Computed values

SiH adsorbed on Co/Si-terminated CoSi(100) was studied in rev-vdW-DF2, where its shortest bond from adsorbate Si to surface Co equals 2.36 Å, its shortest bond from adsorbate Si to surface Si equals 2.46 Å, its shortest bond from adsorbate H to surface Co equals 1.57 Å and its Si-H bond length within the adsorbate equals 1.84 Å. Within rev-vdW-DF2, SiH2CH3 adsorbed on the (111) facet of CoSi2 with Si as the terminating layer is found to have a shortest bond from adsorbate Si to surface Co of 2.41 Å, a shortest bond from adsorbate Si to surface Si of 2.87 Å, a C-H bond length within the adsorbate of 1.10 Å, a C-Si bond length within the adsorbate of 1.90 Å and a Si-H bond length within the adsorbate of 1.51 Å. atomic Si adsorbate/Co(0001) system was studied in rev-vdW-DF2, where its shortest bond from adsorbate Si to surface Co equals 2.24 Å.